DFT results

Q: What does DFT (LDA) give for φ-AgIn2 [I4/mcm] (remark: doubtful)?
A: The near-Fermi-level density of states (DOS, window half-width ≈ 0.4 eV) is 0.364 states/eV per atom.

Task: estimate the DFT-r2SCAN result for N replacing C (site 7 of 8) in W2MoSi5C8 [R3m, No. 160] (12.5% N-doped).
Answer: near-Fermi-level density of states (DOS, window half-width ≈ 0.4 eV) 0.370 states/eV per atom

Q: What does DFT-r2SCAN give for a neutral Sr monovacancy (next to 6 Ca and 8 Sr) in Sr3Ca4 [I4/mmm, No. 139] (35-atom supercell)?
A: The near-Fermi-level density of states (DOS, window half-width ≈ 0.4 eV) is 1.323 states/eV per atom.

Q: What does BEEF-vdW give for Ag substituting for Cu (next to 8 Cu) in beta1-Cu3Al [Fm-3m] (1 in 24)?
A: The near-Fermi-level density of states (DOS, window half-width ≈ 0.4 eV) is 0.270 states/eV per atom.

Q: What does DFT-r2SCAN give for Si replacing P (site 5 of 5) in Ga5AlP5As [P1, No. 1] (1/10 substitution)?
A: The ΔE_sub is 1.63 eV.

Q: What does DFT-r2SCAN give for the (110) surface of Y2TeSe [P4mm] (11.6 Å film)?
A: The surface energy σ is 0.43 J/m2.

Task: estimate the DFT-PBEsol result for Ti6Zn7 [R-3m, No. 166].
Answer: ρ 6.445 g cm⁻³, nearest-neighbor distance averaged over all atoms 2.562 angstrom, a-axis lattice constant 4.962 angstrom, unit-cell parameter c 27.00 angstrom and mean Ti–neighbor distance (14 nearest neighbors) 2.917 angstrom

Task: estimate the rVV10 result for a neutral In monovacancy (site 1 of 5) in In5GaTeSe5 [P3m1, No. 156] (36-atom supercell, elemental reference states).
Answer: E_form 1.73 eV

Q: What does DFT (LDA) give for the (10-10) surface of Hf3Ir2CuAl3 [P-62m, No. 189] (18.6 Å thick layer) (remark: doubtful: it includes the strain energy of another functional's geometry)?
A: The surface energy σ is 2.64 J/m2.

Task: estimate the HSEsol result for a neutral H monovacancy (site 1 of 2) in Y2H2ClI3 [P3m1, No. 156] (32-atom supercell).
Answer: calculated largest E_g near the Fermi energy 1.953 eV, calculated HOMO-LUMO gap 1.095 eV, net spin magnetization integrated over the cell 1 Bohr magnetons and largest local spin magnetic moment μ_spin 0.080 Bohr magnetons

Task: estimate the SG4 result for CaRh2GaGe [I4mm, No. 107] (remark: doubtful: it includes the strain energy of another functional's geometry).
Answer: heat of formation -0.75 eV/atom

Q: What does DFT-HSE06 give for the (100) surface of ordered Ga0.2Al0.8N [I-4, No. 82] (7.0 Å thick layer)?
A: The calculated E_gap is 1.61 eV.